DFT results

Within DFT (r2SCAN), Pt4SeS3 (P-4m2) is found to have a max. phonon frequency of 460 cm-1, an average phonon frequency of 228 cm-1, a first-moment Debye temperature of 438 K, a width of the largest phonon bandgap of 51 cm-1, a vibrational energy at 0 K of 42.4 meV atom⁻¹ and a specific heat capacity at constant volume cV (T = 298 K) of 0.185 J/(g K).